Calculated properties

Zn(101̄0)/MoSSe monolayer (S side down) junction by r²SCAN+rVV10 => vacuum level (VL) shift due to the added sheet -0.317 eV
monolayer InSe on Zn(10-10) by r²SCAN+rVV10 => vacuum level (VL) shift due to the added sheet 0.0114 eV
Zn(101̄0)/MoSi₂N₄ monolayer junction by r²SCAN+rVV10 => vacuum level (VL) shift due to the added sheet -0.331 eV
Zn(101̄0)/SnSe₂ monolayer junction by r²SCAN+rVV10 => vacuum level (VL) shift due to the added sheet 0.658 eV